Simulation summary

amorphous SiO2 film surface with an areal OH density of 4.1/nm², reaction O-[C2H6ClSi]* + MoO2Cl2 → O-MoOCl2(O[C2H6ClSi])* at a full inhibitor layer of dichlorodimethylsilane (bound by SiMe2Cl2 + H* → SiC2H6Cl* + HCl; 2.8 per nm²), less one molecule per cell,, 1.45 nm² supercell, gas pressure 10 Pa; transition-state theory on HSE06-D3(BJ)//r2SCAN+rVV10 (remark: not checked against measurements; an unconfirmed saddle; one patch of a glass that a learned potential made; the slab has a lower form; with estimated vibrations); log10 of the forward rate constant from the adsorbed state (s⁻¹) at 400 °C -3.0